DFT results

SrNbVO6 [Cm] / HSE06 / calculated min. direct gap 4.07 eV
tetragonal Mg$_2$Zn$_3$SeS$_4$ [I$\bar{4}$m2] / HSE06 / calculated min. direct gap 3.47 eV / crystal density 3.46 g/cm³ / energy above the convex hull of competing phases 37 meV per atom
suredaite (PbSnS$_3$) / r²SCAN+rVV10 / calculated min. direct gap 1.23 eV; vs measured: band gap = 1.05 eV (orthorhombic)
Cs2AgGaF6 [P63mc] / HSE06 / calculated min. direct gap 4.93 eV